DFT results

clean W(110), reaction Hf(NEtMe)4 → Hf(NEtMe)3* + NEtMe* (Hf(NEtMe)4 = tetrakis(ethylmethylamido)hafnium) at a full inhibitor layer of ethanol (bound by EtOH → C2H5O* + ½ H2; 6.7 per nm²), less one molecule per cell,, lateral cell area: 1.48 nm²
functional: rev-vdW-DF2//r²SCAN+rVV10
remark: not checked against measurements; a higher saddle may lie on the way; from a constrained structure, not a true saddle; the reference layer relaxed to a lower form
ΔETS (vs. separated reactants): 3.06 eV
ETS − EIS, with the adsorbed state as initial state (IS): 3.77 eV
increase in TS energy caused by the inhibitor, relative to the uninhibited surface, each at its best site: 5.76 eV